G0W0@r2SCAN (with r2SCAN's spin-orbit coupling added) gives LiInSe2 (space group R-3m) a smallest direct bandgap in single-shot GW (G₀W₀) with spin–orbit effects of 2.16 eV and a theoretical offset of the smallest direct gap above the band gap in G0W0 with SOC of 0.23 eV.

G0W0@r2SCAN (with r2SCAN's spin-orbit coupling added) predicts that RbIBr2 (space group Pnma) has a smallest direct bandgap in single-shot GW (G₀W₀) with spin–orbit effects of 3.92 eV and a theoretical offset of the smallest direct gap above the band gap in G0W0 with SOC of 0.00 eV.

G0W0@r2SCAN (with r2SCAN's spin-orbit coupling added) predicts that TaSbO4 (space group Cc) has a smallest direct bandgap in single-shot GW (G₀W₀) with spin–orbit effects of 4.46 eV and a theoretical offset of the smallest direct gap above the band gap in G0W0 with SOC of 0.13 eV.

G0W0@r2SCAN (with r2SCAN's spin-orbit coupling added) predicts that LiAgNb2O6 (space group R3) has a smallest direct bandgap in single-shot GW (G₀W₀) with spin–orbit effects of 3.91 eV and a theoretical offset of the smallest direct gap above the band gap in G0W0 with SOC of 0.09 eV.

G0W0@r2SCAN (with r2SCAN's spin-orbit coupling added) predicts that Cs2SiTe4 (space group C2/m) has a smallest direct bandgap in single-shot GW (G₀W₀) with spin–orbit effects of 2.64 eV and a theoretical offset of the smallest direct gap above the band gap in G0W0 with SOC of 0.09 eV.

G0W0@r2SCAN (with r2SCAN's spin-orbit coupling added) predicts that delafossite AgScO2 (space group R-3m) has a smallest direct bandgap in single-shot GW (G₀W₀) with spin–orbit effects of 4.32 eV and a theoretical offset of the smallest direct gap above the band gap in G0W0 with SOC of 0.63 eV.

G0W0@r2SCAN (with r2SCAN's spin-orbit coupling added) gives Mg(IO3)2 (space group P21) a smallest direct bandgap in single-shot GW (G₀W₀) with spin–orbit effects of 6.04 eV and a theoretical offset of the smallest direct gap above the band gap in G0W0 with SOC of 0.08 eV.

G0W0@r2SCAN (with r2SCAN's spin-orbit coupling added) gives RbBaInI4 (space group Cc) a smallest direct bandgap in single-shot GW (G₀W₀) with spin–orbit effects of 4.47 eV and a theoretical offset of the smallest direct gap above the band gap in G0W0 with SOC of 0.05 eV.

G0W0@r2SCAN (with r2SCAN's spin-orbit coupling added) gives KAuS (space group Cmcm) a smallest direct bandgap in single-shot GW (G₀W₀) with spin–orbit effects of 3.73 eV and a theoretical offset of the smallest direct gap above the band gap in G0W0 with SOC of 0.24 eV.

G0W0@r2SCAN (with r2SCAN's spin-orbit coupling added) gives CsSiH3 (space group P2_1/m) a smallest direct bandgap in single-shot GW (G₀W₀) with spin–orbit effects of 4.05 eV and a theoretical offset of the smallest direct gap above the band gap in G0W0 with SOC of 0.26 eV.

G0W0@r2SCAN (with r2SCAN's spin-orbit coupling added) gives Li2PtH4 (space group P42/mnm) a smallest direct bandgap in single-shot GW (G₀W₀) with spin–orbit effects of 4.22 eV and a theoretical offset of the smallest direct gap above the band gap in G0W0 with SOC of 0.27 eV.

G0W0@r2SCAN (with r2SCAN's spin-orbit coupling added) predicts that BaTeO3 (space group P21/m) has a smallest direct bandgap in single-shot GW (G₀W₀) with spin–orbit effects of 4.78 eV and a theoretical offset of the smallest direct gap above the band gap in G0W0 with SOC of 0.00 eV.

G0W0@r2SCAN (with r2SCAN's spin-orbit coupling added) gives BaZnAsH (space group P3m1) a smallest direct bandgap in single-shot GW (G₀W₀) with spin–orbit effects of 2.07 eV and a theoretical offset of the smallest direct gap above the band gap in G0W0 with SOC of 0.18 eV.

G0W0@r2SCAN (with r2SCAN's spin-orbit coupling added) predicts that NaPb2IO6 (space group P21/c) has a smallest direct bandgap in single-shot GW (G₀W₀) with spin–orbit effects of 4.75 eV and a theoretical offset of the smallest direct gap above the band gap in G0W0 with SOC of 0.09 eV.

G0W0@r2SCAN (with r2SCAN's spin-orbit coupling added) gives Li2La2AsI5 (space group Cmmm) a smallest direct bandgap in single-shot GW (G₀W₀) with spin–orbit effects of 0.69 eV and a theoretical offset of the smallest direct gap above the band gap in G0W0 with SOC of 0.05 eV.

G0W0@r2SCAN (with r2SCAN's spin-orbit coupling added) gives WTe2O7 (space group Pmn21) a smallest direct bandgap in single-shot GW (G₀W₀) with spin–orbit effects of 5.06 eV and a theoretical offset of the smallest direct gap above the band gap in G0W0 with SOC of 0.25 eV.

G0W0@r2SCAN (with r2SCAN's spin-orbit coupling added) gives Rb3Mg2H7 (space group I4/mmm) a smallest direct bandgap in single-shot GW (G₀W₀) with spin–orbit effects of 6.16 eV and a theoretical offset of the smallest direct gap above the band gap in G0W0 with SOC of 0.32 eV.

G0W0@r2SCAN gives NaHF2 (space group R-3m) a smallest direct bandgap in single-shot GW (G₀W₀) with spin–orbit effects of 12.73 eV and a theoretical offset of the smallest direct gap above the band gap in G0W0 with SOC of 0.00 eV.

G0W0@r2SCAN (with r2SCAN's spin-orbit coupling added) gives Cs2TeO3 (space group P-3) a smallest direct bandgap in single-shot GW (G₀W₀) with spin–orbit effects of 6.12 eV and a theoretical offset of the smallest direct gap above the band gap in G0W0 with SOC of 0.13 eV.

G0W0@r2SCAN (with r2SCAN's spin-orbit coupling added) gives TlSbP2Se6 (space group P2_1) a smallest direct bandgap in single-shot GW (G₀W₀) with spin–orbit effects of 2.31 eV and a theoretical offset of the smallest direct gap above the band gap in G0W0 with SOC of 0.04 eV.

G0W0@r2SCAN predicts that 1T-Sc2CCl2 (space group P-3m1) has a smallest direct bandgap in single-shot GW (G₀W₀) with spin–orbit effects of 2.23 eV and a theoretical offset of the smallest direct gap above the band gap in G0W0 with SOC of 0.28 eV.

G0W0@r2SCAN (with r2SCAN's spin-orbit coupling added) predicts that Ba3TeO6 (space group R-3) has a smallest direct bandgap in single-shot GW (G₀W₀) with spin–orbit effects of 6.18 eV and a theoretical offset of the smallest direct gap above the band gap in G0W0 with SOC of 0.31 eV.

G0W0@r2SCAN (with r2SCAN's spin-orbit coupling added) predicts that CaGaCl3 (space group R3c) has a smallest direct bandgap in single-shot GW (G₀W₀) with spin–orbit effects of 6.64 eV and a theoretical offset of the smallest direct gap above the band gap in G0W0 with SOC of 0.12 eV.

G0W0@r2SCAN (with r2SCAN's spin-orbit coupling added) predicts that BaAuSF (space group Cmme) has a smallest direct bandgap in single-shot GW (G₀W₀) with spin–orbit effects of 2.65 eV and a theoretical offset of the smallest direct gap above the band gap in G0W0 with SOC of 0.02 eV.